DFT results

- electron-attachment-induced NH2 loss from gas-phase CoF2(NH2) giving CoF2⁻: CCSD(T)//ωB97X-D3(BJ) (remark: not checked against measurements; spin-contaminated) thermochemical threshold energy at 0 K -0.17 eV
- the reaction Ir(MeCp)(chd)* + O* → Ir(cyclo[CH2CHCHCHCHCH])(MeCp)* + OH* on Ir(111) precovered with 5.0 O per nm², 1.61 nm² cell, chd: 1,3-cyclohexadiene: harmonic transition-state theory on r2SCAN+rVV10//rev-vdW-DF2 (remark: the same calculation in rev-vdW-DF2 missed its lab check on clean surfaces' barriers; may be too fast, as any rise to the separated fragments isn't counted) log10 of the forward rate constant in s⁻¹ (200 °C, per site at unit coverages) 0.5, log10 of the forward rate constant in s⁻¹ (300 °C, per site at unit coverages) 2.8, log10 of the forward rate constant in s⁻¹ (400 °C, per site at unit coverages) 4.4
- B4 zinc(II) oxide, orientationally averaged: HSE06 (partly with r2SCAN force constants) + Boltzmann transport (3- and 4-phonon scattering) (remark: not checked against measurements) lattice thermal conductivity at 300 K (isotopically pure) 59.8 W/(m K)
- amorphous Al2SiO5, one Ar atom, at one cell's bottleneck, in a ring of 5 Al, 2 Si and 7 O atoms, centred 1.48 Å from the nearest atom of the undisturbed glass, closest contact Ar to O 2.46 Å: r2SCAN+rVV10 (remark: not checked against measurements; a learned potential made the glass; bonds of the glass change) barrier to permeation (highest point of the easiest path through the glass, relative to the free gas) 2.53 eV, zero-point correction to the barrier to permeation 0.03 eV
- Si0.5Ge0.5(100)-2×1 surface with one hydrogen atom bonded to each end of every dimer, reaction Si-H* + Ru(tmm)(CO)3 → Si-Ru(CO)3(tmm·H)* (Ru(tmm)(CO)3 = tricarbonyl(trimethylenemethane)ruthenium), supercell area 1.22 nm², p_gas = 10 Pa: transition-state theory on HSE06-D3(BJ)//r2SCAN+rVV10 (remark: r2SCAN+rVV10 missed its lab check on sticking probabilities; from a constrained structure, not a true saddle; one random arrangement of the alloy; with estimated vibrations) log10 of the net rate per site in s⁻¹, ignoring competing reactions (150 °C) -16.4, log10 of the net rate per site in s⁻¹, ignoring competing reactions (250 °C) -13.4, log10 of the net rate per site in s⁻¹, ignoring competing reactions (350 °C) -11.3, log10 of the net rate per site in s⁻¹, ignoring competing reactions (450 °C) -9.8
- aqueous conversion of [Sn(OH)4(H2O)2] and C6H8O7 into [Sn(C6H6O7)(OH)2(H2O)2] with elimination of 2 H2O, ligand, in any protonation state: citrate: PBE0-D3(BJ)/SMD//B3LYP-D4 with no outer waters (remark: not checked against measurements, and ωB97M-V/SMD's mean absolute error on binding constants is 8.1 log units) log10 of the equilibrium constant at 25 °C 9.3
- amorphous InGaZnO4 of low density (4.75 g/cm³), O atom (bonded to 2 In and 2 Zn; 3.58 Å from the defect) at interstitial H (charge -1; as a hydroxyl; nearest metals Ga at 2.5 Å, Zn at 2.7 Å, In at 2.8 Å, In at 3.1 Å and In at 3.1 Å): r2SCAN (remark: not checked against measurements; a learned potential made the glass; metals trap two of the electrons, and in HSE06 such forms are almost never as stable as charge +1; includes a lasting rearrangement of the glass; without the cell's charged background, about 0.2 eV higher per unit of positive charge; with the core hole its sign may differ) initial-state O 1s binding-energy shift (relative to its element's mean in the defect-free film) 0.44 eV, initial-state O 1s binding-energy shift (relative to the same atom without the defect) -0.34 eV
- CH3CCHCCH2 adsorbate on the Al/Sc-terminated Al3Sc(111) facet: rev-vdW-DF2 net Bader charge on the adsorbate -2.39 e, work function change on adsorption (one adsorbate per 1.16 nm²) -0.34 eV, highest harmonic wavenumber of the adsorbate 3068 cm-1
- pristine TiN(100), reaction [C6H6N]* + Ru(EtCp)2 → EtCp* + [C6H6N]Ru(EtCp) (Ru(EtCp)2 = bis(ethylcyclopentadienyl)ruthenium) at a full inhibitor layer of aniline (bound by aniline → C6H6N* + ½ H2; 4.5 per nm²), supercell area 1.78 nm², p_gas = 10 Pa: transition-state theory on rev-vdW-DF2//r2SCAN+rVV10 (remark: not checked against measurements; from a constrained structure, not a true saddle; with estimated vibrations) log10 of the rate constant of the reaction from the adsorbed state in s⁻¹ (250 °C) -53.2
- m-hafnium dioxide, oxygen–hafnium divacancy, charge -1, spin 1/2, on the O site with 3 Hf at a mean 2.08 Å, about C1 symmetry, nucleus: Hf with 7 O at 2.05 to 2.23 Å, 2.19 Å from the atom with the most spin: PBEsol on HSE06 geometries (remark: this charge is never the stable one; the isotropic part lacks core polarization) isotropic ¹⁷⁷Hf hyperfine coupling a -17.8 MHz, axial ¹⁷⁷Hf hyperfine coupling b (A∥ = a + 2b) 0.24 MHz
- AlN (aluminium nitride) (P63mc, hexagonal), ordered alloy formed by replacing 1 out of every 2 Al atoms with Sc, wurtzite-type, uncharged AlScN2 cell in space group P3m1 with full (0001) monolayers of Sc, [0001] tensile loading with all other stresses relaxed to zero: r2SCAN (remark: not checked against measurements; earlier instabilities weren't tested) ideal tensile strength (first peak of the true stress) 30.7 GPa, engineering tensile strain at the peak stress 20 %, change in the ideal tensile strength from the pure host's -28.1 %
- N(CH3)2 adsorbed on the silicon-terminated (112) face of tetragonal MoSi2 already carrying 15.7 silicon adatoms per square nanometer, supercell area of 1.65 nm²: r2SCAN+rVV10//rev-vdW-DF2 (remark: the same calculation in rev-vdW-DF2 missed its lab check on clean surfaces; the surface itself rearranges; the layer rearranges into a lower form than its reference; the search may have missed a lower arrangement of the layer; the layer is metastable; the clean surface's cell may differ in width) change in adsorption energy from the clean surface (positive if weaker) -0.24 eV
- clean (110) facet of W, reaction Hthd → C11H19O2* + H* (in which further bonds part too; Hthd = 2,2,6,6-tetramethyl-3,5-heptanedione (enol)), surface cell area 1.48 nm²: r2SCAN+rVV10 Bader charge of the reacting W atom at the transition state 0.31 e, Bader charge of the reacting C atom at the transition state -0.25 e, Bader charge of the reacting H atom at the transition state -0.17 e
- uncovered (111) face of rhodium, surface Rh atom (bonded to 9 Rh, and to 2 C of the adsorbate; 0.1 Å below the adsorbate-free surface's top heavy atom; one of 2 alike) beside intact adsorbed benzotriazole, coverage = 1.01/nm2: r2SCAN on r2SCAN+rVV10 geometries Bader charge of Rh (ground state) 0.06 e, Bader charge of Rh (with the core hole, counting its charge) -0.06 e, range of the initial-state Rh 3d5/2 shifts over the like atoms (highest less lowest) 0.16 eV
- bare α-Al2O3(0001), reaction InMe3 → InMe2* + Me* (dissociative adsorption), cell area 1.37 nm²: HSE06-D3(BJ)//r2SCAN+rVV10 (remark: not checked against measurements; other bonds change too) reaction energy (from the separated reactants to the product) -2.74 eV
- bare Si(100), with buckled dimers (p(2×2)), Hf atom (bonded to 4 Cl, and to 2 Si of the surface) of intact adsorbed HfCl4, coverage 0.85 per nm²: r2SCAN on r2SCAN+rVV10 geometries (remark: at best metastable, as a reacted form is lower; less sure, as electrons probably drifted into a level that the hole pulls down) Bader charge of Hf (with the core hole, counting its charge) 2.00 e, adsorbate's gain of Bader electrons with the core hole (which overstates the charge transfer) 0.71
- quartz (silicon dioxide) (P3221, trigonal), P on the O site, minimum-energy configuration at every charge state: DD-r2SCAN (remark: not checked against measurements) relaxation volume (charge -1, Fermi level at the valence band top) 31.2 Å³, relaxation volume (charge -1, Fermi level at the conduction band bottom) 10.5 Å³, slope of the formation energy with tensile biaxial strain in the (001) plane (charge -1, Fermi level at the valence band top) -141 meV/%, slope of the formation energy with tensile strain under uniaxial stress along [100] (charge -1, Fermi level at the valence band top, minimum over orientations) -87 meV/%, slope of the formation energy with tensile strain under uniaxial stress along [100] (charge -1, Fermi level at the valence band top, maximum over orientations) -46 meV/%
- the aqueous oxidation of the Si-Si bond of SiH2(OH)-SiH2CH3 (a cluster model of carbon-doped silicon) by H2O2, 3 further explicit waters, etchant at 1 mol/L, multistep oxidation: ωB97M-V/SMD//B3LYP-D4 (remark: this method missed its lab check) Gibbs energy barrier at 25 °C (largest rise from the reactants or any minimum reached first) 114.0 kJ/mol, log10 of the Eyring rate per bond in s⁻¹ (25 °C, 1 mol/L of etchant) -7.2, log10 of the second-order Eyring rate constant per bond in L mol⁻¹ s⁻¹ (25 °C, dilute limit) -7.2
- bare rutile TiO2(110), ordered monolayer of the phosphonic acid C12H27O3P (R-PO(OH)2 → RPO3H* + H*, R = dodecyl, H* on a surface anion): BEEF-vdW on rev-vdW-DF2 geometries (remark: this kind of calculation missed its lab check; sensitive to the slab's thickness; at one density or more, not every molecule is bonded to the surface; at one density or more, protons moved, so the layer isn't quite the equation's product) packing density with the lowest energy per molecule (out of 2.61, 3.49 and 5.23) 2.61 molecules/nm²
- clean (110) facet of Mo, Mo(CO)6 adsorbed on a full inhibitor layer of pyrrole (bound by pyrrole → C4H4N* + ½ H2; 4.6 per nm²), surface cell area 1.54 nm²: r2SCAN+rVV10 (remark: not checked against measurements) molecular adsorption energy (negative if bound) -0.60 eV
- LuSi (lutetium monosilicide) (Cmcm, orthorhombic), jump of one matrix lutetium atom into an adjacent vacant lutetium site, 3.58 Å hop along (-0.5, 0.22, -0.5) in fractional coordinates: PBEsol + a wind-force scattering model (remark: the same calculation in r2SCAN missed its lab check; its sign is often wrong in transition metals) electron-wind coefficient K, the wind's effective charge times the resistivity (negative if pushed along the electron flow) (current along the jump) -177 μΩ cm
- monoclinic ZrO2 (P21/c), Ti on Zr's site, charge +2, spin 1, about C1 symmetry, nucleus: O with 3 Zr at 2.02 to 2.24 Å, 2.73 Å from the atom with the most spin: HSE06 (remark: a lower, rearranged state exists) principal ¹⁷O hyperfine value (smallest in size) -0.24 MHz, principal ¹⁷O hyperfine value (middle in size) -7.87 MHz, principal ¹⁷O hyperfine value (largest in size) -10.5 MHz, core-polarization part of the isotropic ¹⁷O hyperfine coupling 4.80 MHz
- wurtzite GaN with Zn on 6.25% of the cation sites and Mo on 2.08% of the cation sites, stress-free, one quasi-random Ga44Zn3MoN48 cell: r2SCAN+rVV10 (remark: not checked against measurements) electromechanical coupling kt² 1.5 %
- hydrolytic cleavage of the Si–O bond in a Si(OH)3-OGe(OH)3 cluster representing the oxide of SiGe in water, +3 explicit H2O, pure H2O, associative: r2SCAN-D4/SMD//B3LYP-D4 (remark: this method missed its lab check) Gibbs energy barrier at 25 °C (largest rise from the reactants or any minimum reached first) 65.8 kJ/mol, log10 of the Eyring rate per bond in s⁻¹ (25 °C, in pure water) 1.3
- thermal ALD of TiSi2 on Si-terminated C49-TiSi2(021) (axes a < c < b) from TiI4, then SiH4, then H2, doses: 10 Pa for 2 s then 100 Pa for 10 s then 100 Pa for 10 s, with 5 s purges: a mean-field microkinetic model on optB88-vdW//rev-vdW-DF2 (worse than guessing on published processes) (remark: this model missed its lab check; some by-products' volatility is assumed; no growth of TiSi2; that may be false, as this functional puts deposition too far uphill; not yet steady) net Si growth per cycle (100 °C) 0.00 atoms/nm², net Ti growth per cycle (100 °C) 0.00 atoms/nm²
- isolated neutral Nb–Ta atom pair, lowest-energy state found, with respect to the isolated atoms: scalar-relativistic CCSD(T) (remark: not checked against measurements; lacks spin-orbit coupling, which matters here) interaction energy (1.1 Å apart) 126.8 eV, interaction energy (1.2 Å apart) 75.78 eV, interaction energy (1.3 Å apart) 44.21 eV, interaction energy (1.4 Å apart) 24.50 eV, interaction energy (1.5 Å apart) 12.32 eV, interaction energy (1.6 Å apart) 5.036 eV
- aqueous Si(NH2)3-NHSi(CH3)3 + OH⁻ reaction (Si–N cleavage, SiCN cluster model), associative pathway, 3 additional explicit waters, etchant concentration 1 mol/L: ωB97M-V/SMD//B3LYP-D4 (remark: this method missed its lab check; ωB97M-V's Si-N barriers are far below those from measured etch rates) Gibbs energy barrier at 25 °C (largest rise from the reactants or any minimum reached first) 71.5 kJ/mol, log10 of the Eyring rate per bond in s⁻¹ (25 °C, 1 mol/L of etchant) 0.3, log10 of the second-order Eyring rate constant per bond in L mol⁻¹ s⁻¹ (25 °C, dilute limit) 0.3
- OH-terminated wz-CoO(0001), 5.7 bridge-bonded OH per nm², a model for cobalt's native oxide, bis(ethylcyclopentadienyl)ruthenium adsorbed on a full inhibitor layer of butanethiol (bound by BuSH + OH* → C4H9S* + H2O; 5.7 per nm²), surface cell area 1.40 nm²: HSE06-D3(BJ)//r2SCAN+rVV10 (remark: not checked against measurements) molecular adsorption energy (negative if bound) -0.47 eV
- otherwise H-passivated 4H-SiC(0001) surface with bilayer-high steps, reaction SiHCl3(g) → SiCl3* + H* (dissociative adsorption; SiCl3 goes to the C atom and H to the Si atom) at an atom of a step's edge and the lower terrace's nearest (bare C and bare Si), 2.62 nm² supercell: r2SCAN+rVV10 length of the new Si-C bond in the product 1.93 Å, length of the new H-Si bond in the product 1.48 Å
- Σ5 (210)[001] symmetric tilt grain boundary in bcc Ta: RPBE (remark: the same calculation in r2SCAN missed its lab check; may depend on the cell's size) grain boundary energy 1.314 J/m²
- the second transition state in the aqueous cleavage of the Ga-P bond of Ga(OH)2(H2O)-PH2 (a cluster model of GaP) by HBr, 3 further explicit waters, etchant at 1 mol/L, its parts already together, a path on which the metal first binds the new group; at this point: 3 H transfers: ωB97M-V/SMD//B3LYP-D4 Ga-P Wiberg bond order (bond to the leaving group) 0.76, intrinsic atomic orbital charge on the central Ga 0.96 e, intrinsic atomic orbital charge on the leaving P 0.03 e
- Hacac adsorbed on Co/Si-terminated CoSi(100), Hacac: acetylacetone (enol): r2SCAN+rVV10//rev-vdW-DF2 (remark: the same calculation in rev-vdW-DF2 missed its lab check on binding energies; the slab's lower magnetic state isn't used) harmonic free energy of adsorption at 10 Pa (200 °C) -0.37 eV, harmonic free energy of adsorption at 10 Pa (300 °C) -0.07 eV, harmonic free energy of adsorption at 10 Pa (400 °C) 0.24 eV